Formula & Symmetry & Functional & Enthalpy of formation [eV/atom] \\
\hline
RhAg$_{14}$I$_{3}$F$_{12}$ & #12 & r2SCANh & -0.99 \\
TcTi$_{2}$Si$_{2}$ & #127 & DFT-r2SCAN & -0.80 \\
Ta$_{2}$SrRb$_{2}$O$_{7}$ & #139 & DFT-r2SCAN & -2.98 \\
Sr$_{7}$Si$_{21}$N$_{32}$ & #8 & DFT-r2SCAN & -1.34 \\
Sr2InRuO6 & P21/c & DFT-r2SCAN & -2.22 \\
NiTiB$_{2}$ & #63 & DFT-r2SCAN & -0.76 \\
Ti2W2AlC3 & P-6m2 & DFT-r2SCAN & -0.56 \\
MoYS$_{3}$ & #162 & DFT-r2SCAN & -1.35 \\
V$_{2}$InO$_{5}$ & #63 & DFT-r2SCAN & -2.36 \\
Pd$_{3}$Ca & #221 & DFT-r2SCAN & -0.52 \\
TiHf$_{5}$O$_{12}$ & #1 & DFT-r2SCAN & -3.62 \\
CaHf2N2 & P3m1 & DFT-r2SCAN & -1.40 \\
AlGaFeSe$_{4}$ & #82 & DFT-r2SCAN & -0.71 \\
Sc$_{24}$K$_{13}$S$_{40}$ & #8 & r2SCAN+rVV10 & -2.09 \\
ZrSr$_{3}$Ge$_{2}$O$_{9}$ & #164 & DFT-r2SCAN & -2.84 \\
Mo$_{2}$RbO$_{4}$ & #11 & DFT-r2SCAN & -2.06 \\